BaCuN in C2/c, monoclinic, r2SCAN structure, axes b < c < a by r²SCAN + Boltzmann transport with a constant relaxation time (remark: this method missed its lab check on Hall coefficients for a constant mean free path; its Fermi surface is small, so slight doping could change this greatly; it has a gap, or nearly one, in some functional, so may be no metal; so anisotropic that a polycrystal's value can lie far from the mean) → orientationally averaged weak-field ordinary Hall coefficient at 295 K -2020 ×10⁻¹⁰ m³/C
Ti(CH3CH(CH3)O)4 adsorbed on Si-terminated C49-TiSi2(021) (axes a < c < b) by r²SCAN+rVV10//rev-vdW-DF2 (remark: the same calculation in rev-vdW-DF2 missed its lab check on binding energies) → adsorption free energy in the harmonic approximation at 200 °C and 10 Pa -0.38 eV, adsorption free energy in the harmonic approximation at 300 °C and 10 Pa -0.03 eV, adsorption free energy in the harmonic approximation at 400 °C and 10 Pa 0.32 eV
α-quartz silicon dioxide in P3<sub>2</sub>21, trigonal, C in an interstitial position, charge -1, spin 1/2, about C1 symmetry by hybrid DFT (HSE06) → net spin magnetization summed over all C sites 0.61 electrons, net spin magnetization summed over all O sites 0.30 electrons, net spin magnetization summed over all Si sites 0.09 electrons
α-aluminium oxide in R-3c, rhombohedral, Sb incorporated on the Al sublattice, net spin 1 μB at charge -3 and 0 μB at charge -4, in a metastable form at charge -3 by DD-r²SCAN (remark: one charge is never the lowest (negative U); an unsure charge correction; the carrier changes its orbital on the way; such barriers missed their lab check, and real ones can be far lower) → classical thermal barrier for electron capture from the 1D configuration-coordinate model, starting charge state -3 0.02 eV, Marcus barrier for electron capture in charge state -3 0.03 eV
aluminum in Fm-3m, cubic, decohesion at a (111) layer of cobalt atoms substituting for aluminum, 3.63 Co per nm² or 1 per 4 primitive cells of the plane, neutral cell, cut between atomic planes 2.30 Å apart by RPBE on rescaled r²SCAN geometries (remark: not checked against measurements; may be of another magnetic state) → W<sub>sep</sub>(with Co) − W<sub>sep</sub>(pure) per Co atom for rigid cleavage 0.58 eV, rigid-block cohesive strength estimated at the separation of maximum traction in r2SCAN 13.5 GPa, estimated change in peak cohesive stress (σ<sub>max</sub> − σ<sub>max</sub>,pure)/σ<sub>max</sub>,pure at the r2SCAN peak-traction opening 24.7 %
the reaction Mo(C2H5)F5* → MoF5* + C2H5* on Mo(110) by harmonic transition-state theory on rev-vdW-DF2 (remark: this method missed its lab check on barriers; only an estimate, as no saddle converged; a reactant or product has no intact minimum) → log10 of the site-normalized backward rate constant in s⁻¹ at unit coverages, 300 °C 1.2
hydroxylated m-HfO<sub>2</sub>(-111) (2.3 terminal OH nm⁻², 2.3 bridging OH nm⁻²), reaction O-H* + O-MoO2Cl* → (O)2MoO2* + HCl (later ligand exchange; following O-H* + MoO2Cl2 → O-MoO2Cl* + HCl; the grafted Mo is bonded to two O of the surface), 1.31 nm² cell by transition-state theory on r²SCAN+rVV10 (remark: this method missed its lab check on barriers; a higher saddle may lie on the way; a lower path may exist; the saddle may be that of another motion) → log₁₀ of the first-order rate constant for barrier crossing at 100 °C, in s⁻¹ -27.2, log₁₀ of the first-order rate constant for barrier crossing at 200 °C, in s⁻¹ -18.5, log₁₀ of the first-order rate constant for barrier crossing at 300 °C, in s⁻¹ -12.9, log₁₀ of the first-order rate constant for barrier crossing at 400 °C, in s⁻¹ -8.9
silicon–yttrium neutral-atom pair in isolation, lowest electronic state found, relative to the separate atoms by scalar-relativistic PBE0 (remark: not checked against measurements) → interaction energy at a separation of 0.5 Å 1100.9 eV, interaction energy at a separation of 0.6 Å 617.6 eV, interaction energy at a separation of 0.7 Å 376.7 eV, interaction energy at a separation of 0.8 Å 246.7 eV, interaction energy at a separation of 0.9 Å 167.2 eV, interaction energy at a separation of 1 Å 112.7 eV